Calculated properties

Within PBEsol, the Ag3Sb(100) surface (space group Pmmn) (d_slab = 9.6 Å) is found to have a mean distance to the nearest neighbour of 2.887 Å, a distance between the film's outermost nuclei of 7.297 Å and a shortest distance between two atoms of 2.863 Å. Within PBE, the InN(11-20) surface (d_slab = 5.3 Å) is found to have an electron affinity of 4.88 eV. Experimentally, InN (P63mc) has an electron affinity of 5.7 eV.